DFT results

[DD-PBE0 on HSE06 geometries] β-Si3N4 [P63/m], Mg on Si's site, charge 0, spin 1, about Cs symmetry, nucleus: N with 3 Si at 1.72 to 1.74 Å, 5.58 Å from the atom with the most spin, mean of 2 alike: isotropic ¹⁴N hyperfine coupling a = 1.41 MHz, axial ¹⁴N hyperfine coupling b (A∥ = a + 2b) = 0.92 MHz, quadrupole coupling eQVzz/h of ¹⁴N = -2.18 MHz, net spin on the atom (in its Voronoi cell) = 0.030 electrons